| compound | symmetry | system | functional | remark | result |
|---|---|---|---|---|---|
| Rb₂GeCl₄Br₂ | I4/mmm | neutral rubidium-site vacancy, 36-atom cell | r²SCAN | - | theoretical largest gap near E_F 1.875 eV; theoretical occupied-unoccupied gap 0.000 eV |
| BaAg2GaSn | P4/nmm | (100) surface, 11.8 Å film | vdW-DF3-opt2 | - | density of states within about 0.2 eV of the Fermi energy 0.600 states/eV per atom |
| intermetallic Mg₃La₄Sc | P4/mmm | - | PBEsol | - | elastic stiffness c33 46.14 GPa; elastic stiffness c44 34.81 GPa; Hill-averaged Poisson ratio 0.270; longitudinal acoustic velocity (polycrystalline average) 3.699 km s⁻¹; S-wave velocity of the polycrystalline material 2.077 km s⁻¹; θ_D from elastic constants 222.1 K |
| TaRu₅Si₄ (tantalum ruthenium silicide) | P4/mmm | - | HISS | - | theoretical energy band gap 0.0 eV |
| RhPtGe2 | Pmn21 | (010) surface, 11.1 Å film | LDA | - | density of states within about 0.2 eV of the Fermi energy 0.559 states/eV per atom |
| NaLi₂Nb₃Rh₃In₃ | Imm2 | - | HSE06 | - | theoretical energy band gap 1.1 eV |
| Ag2Al3 | R-3m | (0001) surface, 10.8 Å film | LDA | - | work function 4.3 eV |
| intermetallic CrRh₂ | - | (010)-oriented film, about 14 Å thick ({10-10} on the underlying hexagonal axes) | r²SCAN | - | density of states within about 0.2 eV of the Fermi energy 1.269 states/eV per atom |
| double perovskite MgLa₂GeO₆ | - | - | evGW0@r2SCAN | - | theoretical largest gap near E_F 7.410 eV; theoretical occupied-unoccupied gap 7.410 eV |
| CaN₆ (calcium nitride) | Fddd | arsenic substitutional on nitrogen (2-fold site), 1 in 36 | PET-OMat-S (machine-learned potential) | - | substitution energy E_sub 3.5 eV |
| LaTlI (lanthanum thallium iodide) | - | radium substitutional on lanthanum in a sheet, 1 in 8 | r²SCAN | doubtful: a reported test of magnetic order or of stability may not show what is said of it | substitution energy E_sub 0.3 eV |
| TiSn₃S₄Te₄ | C2/m | neutral tellurium interstitial, 36-atom cell, from the pure elements | r²SCAN | - | energy of formation 1.3 eV |
| intermetallic Ti₂NbPd₈ (100) surface | C2/m | 13.2 Å film | MACE-MPA-0 (machine-learned potential) | - | surface energy 1.9 J m⁻² |
| Hf4NiGe | I422 | (100) surface, 6.5 Å film | r²SCAN | - | surface energy 2.3 J m⁻² |
| ordered SnSi₁.₅Ge₁.₅C | I4̄m2 | indium substitutional on silicon (next to 4 C), 1 in 15 | r2SCAN+SOC | doubtful: it includes the strain energy of another functional's geometry | substitution energy E_sub -1.2 eV |
| intermetallic NbPd | C2/m | - | LDA | doubtful: it includes the strain energy of another functional's geometry | formation energy -0.2 eV/atom |
| intermetallic Zr₂TiFe₂Cu | I4/mmm | - | LDA | - | formation energy -0.3 eV/atom |
| Li2NiO2 | - | (0001) film, about 10 Å thick, with Ag for the outermost Li | PBEsol+SOC | - | maximum site-projected spin moment 1.225 μ_B; magnitude of the largest atomic orbital magnetic moment 0.100 μ_B |
| CsLuTe₂ (cesium lutetium telluride) | P6₃/mmc | - | MS1 | - | harmonic average of the effective mass of holes over crystal directions 0.413 m0 |
| Ni8Sn2Sb | Immm | neutral Sn vacancy, 33-atom cell | r2SCAN+rVV10 | - | density of states within about 0.4 eV of the Fermi energy 0.899 states/eV per atom |
| trirutile MgBi₂O₆ | - | lead substitutional on bismuth, 1 in 8 | optB86b-vdW+U | - | theoretical occupied-unoccupied gap 0.000 eV |
| HfPtPd2 | P4/mmm | - | r2SCAN-L | - | density of states within about 0.4 eV of the Fermi energy 0.374 states/eV per atom |
| intermetallic TiNb₅ | Cmmm | - | r²SCAN | - | volume 18 Å³ per atom |
| In₂Ga₄Te₅Se | - | iodine substitutional on tellurium (site 3 of 5) in a sheet, 1 in 15 | r²SCAN | doubtful | substitution energy E_sub 0.8 eV |